First-principles data

Cd₆S₂SeTe₃ (Cm) by mTASK → electron effective mass m* 0.17 m_0
B-tantalum(V) oxide, uniaxial strain ε = -4.5% along [100] by PBEsol → electron effective mass m* 1.23 m_0
N₂OTaY (P4mm), at a pressure of 5 GPa by PBEsol → electron effective mass m* 0.20 m_0
AgCsF₆Pt (P312), same cell size and shape as RbAgPtF₆ by HSE06 → electron effective mass m* 3.13 m_0
AgF₆S₁₆Sb (C2/c), at a pressure of 1 GPa by r2SCAN+D3(BJ) (remark: doubtful: two programs disagree under rVV10) → electron effective mass m* 1.79 m_0
CaMg₅Se₆ (C2/m), (100) biaxial strain, ε = -0.8% by PBEsol → electron effective mass m* 0.34 m_0
AgAl₂LiSe₄ (I4̄2m) by LDA (VWN) → electron effective mass m* 0.19 m_0
AsO₆PbSbSr (F4̄3m) by PBEsol (remark: doubtful: the gap is so narrow that the bands may be inverted) → electron effective mass m* 0.23 m_0
CrFrSe₂ (R3̄m) by r2SCAN → electron effective mass m* 0.37 m_0
bismuthyl iodide, two-dimensional crystal by PBEsol → electron effective mass m* 0.18 m_0
BaLaNO (Pca21) by AM05 → electron effective mass m* 0.40 m_0
4H-germanium carbide, uniaxial strain ε = -1.5% along [0001] by PBEsol (remark: doubtful: the result may have an error that comes from the set-up or the analysis) → electron effective mass m* 0.37 m_0